collision-limit rate theory on PW6B95-D3(BJ)//ωB97X-D3(BJ) gives the gas-phase protolysis Hf(NH2)3F + NH3 → Hf(NH2)4 + HF (remark: the same calculation in ωB97M-V missed its lab check on rates; no saddle was found, and the real rate may be far lower) a decadic logarithm of an upper limit on the reaction rate constant in cm³ per molecule per second at 100 °C in the high-pressure limit of -26.7, a decadic logarithm of an upper limit on the reaction rate constant in cm³ per molecule per second at 200 °C in the high-pressure limit of -23.0, a decadic logarithm of an upper limit on the reaction rate constant in cm³ per molecule per second at 300 °C in the high-pressure limit of -20.5 and a decadic logarithm of an upper limit on the reaction rate constant in cm³ per molecule per second at 400 °C in the high-pressure limit of -18.7.
r2SCAN+rVV10//rev-vdW-DF2 gives aluminum-assisted abstraction MoO2Br2* + Al* → MoO2Br* + AlBr* on Mo(321) precovered with 5.4 Al per nm² (lateral cell area: 1.11 nm²) (remark: the same calculation in rev-vdW-DF2 missed its lab check on clean surfaces' barriers; it may split as it lands) an ETS − EIS, with the reactants adsorbed separately as the initial state of 0.40 eV.
rev-vdW-DF2 with HSE06 band edges predicts that Fe on the Al site in luzonite Ga0.75Al0.25As (atomically ordered alloy, each species in equilibrium with its pure elemental phase) (remark: not checked against measurements) has a defect formation energy with EF halfway between the VBM and CBM of 2.15 eV and a most stable charge state with the Fermi level at midgap of -1 e.
PBEsol on rescaled r2SCAN geometries gives interstitial F in HfB2 in #191 (ground-state configuration, F adjacent to 3 Hf and 8 B, for HF reacting to give dissolved F and free H2) (remark: not checked against measurements) an energy of solution ΔE_sol (ZPE not included) of 6.10 eV and an energy of solution corrected for zero-point vibrations using r2SCAN frequencies of 6.08 eV.
TASK on r2SCAN+rVV10 geometries predicts that a shorted capacitor of polar (Pca21) ZrO2 (111) between Ru(0001) electrodes (6 cation planes thick, hcp Ru strained to fit the film, abrupt single-domain model, polarization counted from cubic fluorite, with 1/2 F added for each outermost cation at its top interface) (remark: not checked against measurements; rough, as the potential in the film isn't linear; such voltages were far off in lab checks, mostly with the wrong sign) has a built-in voltage (ΦBn,top − ΦBn,bottom)/q at D = 0 of -0.05 V.
r2SCAN molecular dynamics gives the recoil ejection of O from the surface of initially adsorbate-free Al(110) slab with O added at an areal density of 6.7 nm⁻² (outermost surface O, 2-fold coordinated to Al, one run after a 10.56 eV kick straight out along the normal, lateral cell area 0.90 nm², 0 K) a force pulling the O atom back toward the surface at 4.95 fs of 6.70 eV/Å, a force pulling the O atom back toward the surface at 10.99 fs of 6.23 eV/Å, a force pulling the O atom back toward the surface at 19.34 fs of 3.06 eV/Å, a force pulling the O atom back toward the surface at 28.22 fs of 1.08 eV/Å, a force pulling the O atom back toward the surface at 40.5 fs of 0.59 eV/Å and a force pulling the O atom back toward the surface at 54.28 fs of 0.21 eV/Å.
optB88-vdW//rev-vdW-DF2 predicts that Al(C2H5)3 adsorbed on Al-terminated Al3Ta(110) precovered with 5.0 I per nm² (1.4 nm² cell) (remark: a rough estimate, and no saddle) has a molecular penetration barrier of the covering layer, gas-phase reference of 0.07 eV.
harmonic transition-state theory on RPBE//rev-vdW-DF2 predicts that the reaction SiCl* → Cl* + Si* on Rh(100) has a decadic logarithm of the forward rate coefficient in s⁻¹ at 200 °C of 2.1, a decadic logarithm of the forward rate coefficient in s⁻¹ at 300 °C of 3.9, a decadic logarithm of the forward rate coefficient in s⁻¹ at 400 °C of 5.2 and a 300 °C reverse rate constant per site at unit coverages, log10(k/s⁻¹) of 5.8.
rev-vdW-DF2 gives the dissociation of RuH2(PF3)4* into RuH2(PF3)3* and PF3* on the Al-terminated RuAl(100) slab precovered by CH3CH(CH2)CH3 at 1.9 per nm² (lateral cell area: 1.61 nm²) (remark: this method missed its lab check on clean surfaces' barriers; any barrier to entering the layer is left out; further bonds break past the saddle) a transition-state energy relative to the gas-phase reactant of -0.28 eV.
PBE0-D3(BJ) on r2SCAN+rVV10 geometries gives the reaction Si-CH3 + HBr → Si-Br + CH4 of one molecule with one Si-CH3 bond in OSG (SiCOH) with one methyl group per Si atom (modeled as Si22C22O33H66) (mean from a sample of 3 typical bonds) (remark: the same calculation in r2SCAN+rVV10 missed its lab check on reaction energies; the glass is a bond-switching model) a ΔE_rxn (vs. free molecule + empty glass, by-product removed to the gas phase, negative = favourable) of -1.01 eV.
r2SCAN+rVV10 gives antipolar orthorhombic HfO2 (Pbca) with La substituting 6.25% of cation sites and 1.56% compensating O-site vacancies, dopants ordered plane by plane into adjacent cation planes perpendicular to the polar phase's b axis (Hf30La2O63 supercell, zero stress) (remark: not checked against measurements) a shortest cell edge in the pseudocubic setting of 5.023 Å, a length of the middle pseudocubic axis of 5.091 Å and a longest pseudocubic axis of 5.253 Å.
DD-PBE0 on HSE06 geometries predicts that a substitutional Ti impurity in diamond (C) (charge +1, spin 1/2, about C1 symmetry, nucleus: Ti with 12 C at 1.81 to 2.61 Å, part of the defect and with the most spin) (remark: transition-metal guests' couplings missed their lab check; much of the isotropic part may be the PAW potential's error; the orbital term is left out, and may be large) has a ⁴⁷Ti Fermi contact term a_iso of 3.03 MHz.
LAK ΔSCF on r2SCAN geometries gives an O atom (neighbours Ga at 1.97 Å (which has 4 O), Zn at 2.00 Å (5 O), Ga at 2.04 Å (5 O), In at 2.16 Å (6 O); H at 2.25 Å; 2.25 Å from the defect) at interstitial H (charge -1; as H on metal; nearest metals Ga at 1.6 Å, Ga at 1.8 Å, Zn at 2.8 Å, Ga at 3.1 Å and In at 3.2 Å) in amorphous multicomponent oxide with In, Ga and Zn cations in a mole ratio of 1:4:1 (remark: not checked against measurements; a learned potential made the glass; usually not the lowest form at this charge; without the cell's charged background, about 0.2 eV higher per unit of positive charge) an O 1s XPS binding energy shift vs. the mean over O atoms in the defect-free film of -0.38 eV.
rev-vdW-DF2 predicts that the band of the bend of OH bonded to Si (mixed with the Si-O stretch of OH bonded to Si; the higher in wavenumber of 2 such; one mode per cell) at the reacting site before the step O-H* + O-HfBr3* → (O)2HfBr2* + HBr (earlier: HfBr4 binds at O-H and loses Br as HBr) on a-SiO2 with 4.1 surface OH sites per nm² (A_cell = 1.5 nm²) (remark: such values missed their lab check in r2SCAN+rVV10; one small patch, and a learned potential made the glass) has a harmonic normal-mode frequency of 927 cm^-1.
r2SCAN+rVV10 predicts that an O atom (bonded to 2 H, and to W of the surface) of intact adsorbed H2O on clean W(110) surface (adsorbed at an areal density of 0.88/nm²) has an oxygen–hydrogen bond length of 0.97 Å, an adsorbate–surface O–W bond length of 2.26 Å and a height h above the top non-H atom of the adsorbate-free slab of 2.4 Å.
PBEsol on r2SCAN geometries predicts that Os migration by the vacancy mechanism in PtAl2 in Fm-3m (on Al's site, paired with a vacancy of Al) (remark: the same calculation in r2SCAN missed its lab check) has an activation energy for diffusion with a frozen-in vacancy concentration of 1.46 eV.